When Pm-3m KMgF3(110) on I-42d CuInS2(110) is calculated with r2SCAN+rVV10, the work of separation is 0.861 J/m², the shortest distance across is 2.24 Å and the interface dipole is -0.686 eV.
When the FeP$_2$(010) (Pnnm)/BeTe(110) (F$\bar{4}$3m) interface, lattice match 2 is calculated with r2SCAN+rVV10, the work of separation is 0.671 J/m², the shortest distance across is 2.10 Å and the interface dipole is 0.762 eV.
When Ge$_2$Sb$_2$Te$_5$(0001) (P$\bar{3}$m1) grown on KCuO$_2$(010) (Cmcm) is calculated with r2SCAN+rVV10 with HSE06 band edges, the valence offset (film less substrate) is 0.883 eV and the conduction offset (film less substrate) is -1.73 eV.
We ran r2SCAN+rVV10 on the NbN(100) (Fm$\bar{3}$m)/CaB$_2$O$_4$(101) (Pbcn) interface and found that its shortest distance across is 1.61 Å and its interface dipole is -0.0758 eV.